With HSE06, we obtain for La$_4$Si$_3$ in I-43d a V/N of 29.0 Å^3/atom. Calculations on zinkosite (zinc sulphate) with HSE06 yield a computed min. direct gap of 6.32 eV. Calculations on cubic La2O3 in Ia-3 with an optimally tuned hybrid with spin-orbit coupling yield a computed band gap of 5.57 eV. As measured, La2O3 (C-form, Ia-3) has an optical gap of 5.6 eV (film, onset of strong absorption, UV absorption edge). Calculations on barium metavanadate in C222 with LDA, of the electrons alone, at long wavelengths yield an index of refraction of 2.006 and a double refraction of 0.099. With r2SCAN, we obtain for chromium niobate in C2/m a calculated density of 4.64 g cm⁻³, a formation energy ΔE$_{cp}$ relative to the most competing phases of -17 meV per atom and a cohesive energy of 6.26 eV atom⁻¹. With r²SCAN, with a whole hole, we obtain for La(CN$_2$)F in Cmcm (element: F, hole: whole) a F K-edge energy at the first inflection point (full core hole) of 686.1 eV, a full-core-hole first-peak position in F 1s XAS of 686.6 eV, an absorption cross-section at the first F K-edge peak with a full core hole of 0.390 Mb and a photon energy of the most intense F 1s NEXAFS resonance with a full core hole of 688.1 eV. Calculations on Nb$_2$Si(321) in I4/mcm with r2SCAN yield a surface energy of 2.68 J/m^2. With r2SCAN, we obtain for Ac$_4$As$_3$Se in Cmmm a magnetic moment per atom of 0.00 μB/atom. With r2SCAN, we obtain for lithium aluminum disulfide(011) in Pna2$_1$ a surface energy of 0.66 J/m^2. Calculations on CsCl-type MgRh in Pm-3m with r2SCAN yield a calculated density of 7.17 g cm⁻³, a formation energy ΔE$_{cp}$ relative to the most competing phases of -62 meV per atom, a cohesive energy of 4.04 eV atom⁻¹ and a density of states at the Fermi energy of 0.45 per eV per atom. With r2SCAN, we obtain for Rh$_7$Pd in Fm-3m an incompressibility of 269 GPa. Calculations on zinc-blende gallium antimonide with r²SCAN+rVV10 yield a LTC in the direction of easiest heat flow at room temperature from the phonon Boltzmann equation at the r2SCAN level of 37.86 W/(m K). With r2SCAN, we obtain for perovskite SrIrO$_3$ in Pnma a reflectivity difference ΔR between polarisations at λ = 555 nm of 2 points. With r2SCAN, we obtain for La3Te4 in I-43d a ΔH$_f$ of -1.86 eV atom⁻¹. Calculations on auric sulfide(11-1) in C2 with r²SCAN+rVV10 yield a surface energy of 0.25 J/m^2. With r2SCAN, we obtain for zinc aluminate spinel a high-frequency dielectric constant of 3.22, a frequency of the lowest Γ-point optical mode of 193 1/cm and an ω$_{max}$(Γ) with LO–TO splitting of 830 1/cm.